{"compound": "the reaction 4 RuSi(s) + [RuCl2(CO)3]2(g) → 3 SiO2(s) + 6 Ru(s) + 6 C(s) + SiCl4(g)", "method": "optB88-vdW//rev-vdW-DF2", "remark": "this method missed its lab check, putting depositions too far uphill", "electronic contribution to the reaction energy [eV]": -15.08, "Gibbs free energy of reaction at 200 °C and 1 bar partial pressure of each gas [eV]": -13.70, "Gibbs free energy of reaction at 300 °C and 1 bar partial pressure of each gas [eV]": -13.43, "Gibbs free energy of reaction at 400 °C and 1 bar partial pressure of each gas [eV]": -13.15}
{"compound": "non-crystalline InGaZnO4", "system": "O atom (bonded to 1 In and 3 Zn; to 1 In and 2 Zn without the defect; 2.60 Å from the defect) at interstitial H (charge -1; as H on metal; nearest metals Zn at 1.8 Å, Ga at 1.8 Å, In at 2.1 Å, In at 2.7 Å and Zn at 3.1 Å)", "method": "DFT-r2SCAN", "remark": "such values missed their lab check; a learned potential made the glass; usually not the lowest form at this charge", "¹⁷O QCC (C_Q) [MHz]": -3.57, "EFG asymmetry parameter η": 0.73}
{"compound": "thermal ALD of Ru on Ru(0001) from Ru(cymene)(chd), then HI, then H2", "system": "doses: 10 Pa for 2 s then 100 Pa for 10 s then 100 Pa for 10 s, with 5 s purges, chd: 1,3-cyclohexadiene, cymene: p-cymene", "method": "a mean-field microkinetic model on optB88-vdW//rev-vdW-DF2 (worse than guessing on published processes)", "remark": "this model missed its lab check; the model has no sink for the precursor's carbon, so any that stays limits growth; self-limited growth, with solid C favoured", "net growth per cycle (GPC) of Ru at 400 °C [atoms/nm²]": 0.22}
{"compound": "polar o-Hf0.5Zr0.5O2 with 12.5% of the cations replaced by Lu and 3.12% of the O sites left vacant as compensation", "system": "stress-free, one quasi-random Hf14Zr14Lu4O62 cell", "method": "DFT (LDA)", "remark": "not checked against measurements", "ε∞ (mean)": 5.17}
{"compound": "Si0.5Ge0.5(100) 2×1 with a single Cl bonded to each dimer atom", "system": "etch step (*Si)SiCl3 + Cl(g) → *Si• + SiCl4(g) (Cl• breaking the last Si-Si back bond; once the site has reacted with 2 Cl2), 1.22 nm² cell", "method": "RPBE//r2SCAN+rVV10", "remark": "r2SCAN+rVV10 missed its lab check on barriers; includes the strain of a crowded layer; one random arrangement of the alloy; semilocal DFT tends to lower or remove radicals' barriers", "activation energy from the adsorbed state [eV]": 0.56}
{"compound": "the gas-phase ion-pair formation e⁻ + InCl2(NHtBu) → InCl2⁻ + NHtBu⁺ (rearranged) + e⁻", "method": "r2SCAN-D4//ωB97X-D3(BJ)", "remark": "not checked against measurements", "thermochemical threshold at 0 K [eV]": 4.31}
{"compound": "clean molybdenum (110) surface", "system": "trichloro(cyclopentadienyl)hafnium adsorbed, 1.12 nm² cell", "method": "rev-vdW-DF2//r2SCAN+rVV10", "remark": "this method missed its lab check on desorption; the adsorbed molecule has a nearly broken bond", "adsorption energy for molecular (undissociated) adsorption, negative if favourable [eV]": -2.90}
{"compound": "monoclinic HfO2", "system": "point defect Sr_Hf, net spin 1 μB at charge -1 and 0 μB at charge -2", "method": "DFT-HSE06", "remark": "one charge is never the lowest (negative U); from an extrapolated curve; such barriers missed their lab check, and real ones can be far lower", "non-radiative electron-capture barrier by Marcus theory, starting from charge state -1 [eV]": 1.71}
{"compound": "isolated F⁰–Ge⁰ atom pair", "system": "lowest electronic state found", "method": "scalar-relativistic r2SCAN", "energy gap between the two lowest electronic configurations found at 0.6 Å [eV]": 0.20, "energy gap between the two lowest electronic configurations found at 0.7 Å [eV]": 0.92, "energy gap between the two lowest electronic configurations found at 0.8 Å [eV]": 0.53}
{"compound": "aqueous Si-O scission with OH⁻ as the etching species (SiF3-OSi(OH)2F cluster for SiO2)", "system": "3 further explicit waters, etchant at 1 mol/L, associative path", "method": "ωB97M-V/SMD//B3LYP-D4", "remark": "this method missed its lab check; the vibrations don't confirm a saddle", "ΔE_elec of TS1 (Si-O formation) vs. separated reactants [kJ/mol]": -115.1}
{"compound": "CO adsorbed on a free sheet of graphene", "system": "coverage 0.77 per nm², intact", "method": "RPBE-D3//r2SCAN+rVV10", "adsorption energy, negative when adsorption is favourable [eV]": -0.13}
{"compound": "breaking of the Si-N bond of the SiN_x model cluster Si(NH2)2(OH)-N(SiH3)2 by the HF/H3O⁺ pair in water", "system": "3 further explicit waters, etchant at 1 mol/L, its parts already together, associative path", "method": "r2SCAN-D4/SMD//B3LYP-D4", "remark": "this method missed its lab check; in ωB97M-V/SMD it lies below a neighboring minimum, so is no barrier from that side", "Gibbs free energy change at 25 °C from the separated reactants to transition state 4 (H-transfer step) [kJ/mol]": -93.4}
{"compound": "reaction 3 Mo(CO)6(g) + SiH4(g) → Mo3Si(s) + 18 CO(g) + 2 H2(g)", "method": "ωB97M(2) with measured sublimation enthalpies and rev-vdW-DF2's formation energy of the solid", "remark": "the same calculation in ωB97M-V missed its lab check", "298 K reaction enthalpy [eV]": 7.71}
{"compound": "alpha-quartz SiO2", "space_group": "P3221", "system": "interstitial F next to interstitial H, charge +1, spin 1/2, about C1 symmetry, nucleus: H with 1 O at 1.01 Å, part of the defect, 4.11 Å from the atom with the most spin", "method": "DD-PBE0 on HSE06 geometries", "remark": "HSE06, which gave the structure, may spread the hole too far", "¹H Fermi contact coupling [MHz]": 0.47, "¹H anisotropic hyperfine constant b (A∥ = a + 2b) [MHz]": 1.09, "spin-up minus spin-down electron count in the atom's Voronoi cell [electrons]": 0.000}
{"compound": "w-Al0.75Sc0.25N with 6.25% Hf and 2.08% compensating vacancies on the cation sublattice", "system": "stress-free, one quasi-random Al32Sc12Hf3N48 cell, lowest unconstrained path found for polarization reversal in 48 formula units", "method": "DFT-r2SCAN", "remark": "not checked against measurements", "polarisation switching barrier [meV per formula unit]": 52.9}
{"compound": "O vacancy near the interface of the (001) face of monoclinic ZrO2 on amorphous SiO2", "system": "1.5 Å into the monoclinic ZrO2 from interface 1, at a site bonded to 3 Zr", "method": "DFT-HSE06", "remark": "one site in one model", "total spin magnetization in charge state +2 [Bohr magnetons]": 0.00, "nearest Zr–Zr spacing across the vacancy for q = +2 [Å]": 3.72}